Simulation summary

According to DFT (r2SCAN), the dilute limit of Ta doping in orthorhombic cobalt diselenide (remark: it replaces Co; with a chemical potential of -1.01 eV for the replaced atom) has an impurity solution energy relative to its pure element of -0.85 eV.
According to DFT (r2SCAN), the dilute limit of Cu doping in hexagonal Laves phase Fe$_{2}$Ti (remark: it replaces Fe; with a chemical potential of -0.18 eV for the replaced atom) has an impurity solution energy relative to its pure element of 0.37 eV.
According to DFT (r2SCAN), the dilute limit of Al doping in hafnium carbide Hf$_{2}$C (Fd-3m) (remark: it replaces Hf; with a chemical potential of 0.0 eV for the replaced atom) has an impurity solution energy relative to its pure element of 1.82 eV.
According to DFT (r2SCAN), the dilute limit of Fe doping in scandium digermanide (ScGe$_{2}$) (Cmcm) (remark: it replaces Ge; with a chemical potential of 0.0 eV for the replaced atom) has an impurity solution energy relative to its pure element of 1.20 eV.
According to DFT (r2SCAN), a dilute Mg solute on Ti's site in rock-salt TiC (Fm-3m) (remark: with a chemical potential of -1.96 eV for the replaced atom) has an impurity solution energy relative to its pure element of 2.72 eV.
According to DFT (r2SCAN), a dilute O substitutional on N (ON) in aluminum titanium nitride Al$_{3}$TiN$_{4}$ (Pm-3m) (remark: with a chemical potential of -2.84 eV for the replaced atom) has an impurity solution energy relative to its pure element of -3.84 eV.
At the r2SCAN+rVV10 level, the dilute limit of Si doping in NiAs-type scandium monotelluride (remark: it replaces Te; with a chemical potential of -2.6 eV for the replaced atom) shows an impurity solution energy relative to its pure element of -1.70 eV.
At the DFT (r2SCAN) level, a dilute Ir solute in Mo2N (I41/amd) (remark: it replaces Mo; with a chemical potential of 0.0 eV for the replaced atom) shows an impurity solution energy relative to its pure element of 1.42 eV.
At the DFT (r2SCAN) level, the dilute limit of Rh doping in titanium copper germanide TiCuGe (Pnma) (remark: it replaces Cu; with a chemical potential of -0.05 eV for the replaced atom) shows an impurity solution energy relative to its pure element of -1.19 eV.
According to DFT (r2SCAN), a dilute Hf solute in V5Si3 (P63/mcm) (remark: it replaces V; with a chemical potential of -0.6 eV for the replaced atom) has an impurity solution energy relative to its pure element of -0.98 eV.
According to DFT (r2SCAN), the dilute limit of W doping in ruthenium silicide Ru$_{2}$Si (Pnma) (remark: it replaces Si; with a chemical potential of -1.32 eV for the replaced atom) has an impurity solution energy relative to its pure element of -0.12 eV.
At the DFT (r2SCAN) level, the dilute limit of Mo doping in L10 CoPt (remark: it replaces Co; with a chemical potential of -0.1 eV for the replaced atom) shows an impurity solution energy relative to its pure element of -0.34 eV.